First-principles data

Within GAM, YScAgHg3 (P1) (remark: doubtful: it includes the strain energy of another functional's geometry) is found to have an energy of mixing ΔE_mix (reference states: YScAg4 and YScHg4, both in space group C2/m) of 62.89 meV per atom.